Calculated properties

formula & space group & case & theory & remark & result \\
\hline
the Pd adatom on Si-terminated MnP-type PdSi(001) & - & ideal cut, lowest-energy termination & PBEsol + transition-state theory with r²SCAN vibrations & the same calculation in r2SCAN missed its lab check on pure metals' adatoms; its lowest form is 2 × Si vacancy plus 2 × Si adatom plus Pd adatom; a lower path may exist; a lower form of the defect may exist; may depend on the cell's size; this ideal face wouldn't be stable in equilibrium & log10 of the defect diffusion coefficient along [010] in cm²/s at 300 °C -13.7 \\
tetragonal HfAl$_{3}$ & #139 & native Hf interstitial (Hf$_{\mathrm{i}}$), Strukturbericht D0_22 & PBEsol + transition-state theory with r²SCAN vibrations & the same calculation in r2SCAN missed its lab check on diffusion in compounds; its lowest form is Hf on Al's site plus Al interstitial; a lower path may exist & log10 of the defect diffusivity in the basal plane in cm²/s at 300 °C -16.6 \\
the Si vacancy on Mo/Si-terminated C11b MoSi2(110) & - & ideal cut & r²SCAN + transition-state theory with r²SCAN vibrations & this method missed its lab check on pure metals' adatoms; this ideal face wouldn't be stable in equilibrium & log10 of the surface-defect hopping diffusivity in cm²/s at 300 °C, transverse to [$\bar{1}$10] -8.4 \\
surface Pt vacancy on I4/mmm Pt$_{2}$Si(110) with Si termination & - & most stable bulk-truncated termination & RPBE + transition-state theory with r²SCAN vibrations & the same calculation in r2SCAN missed its lab check on pure metals' adatoms; may not be converged with the cell's size & log10 of the surface-defect hopping diffusivity in cm²/s at 300 °C, transverse to [$\bar{1}$10] -11.5; log10(δD_s / cm³ s⁻¹) at 100 °C across [$\bar{1}$10], stoichiometric crystal -30.8; log10(δD_s / cm³ s⁻¹) at 300 °C across [$\bar{1}$10], stoichiometric crystal -23.6; log10(δD_s / cm³ s⁻¹) at 400 °C across [$\bar{1}$10], stoichiometric crystal -21.6 \\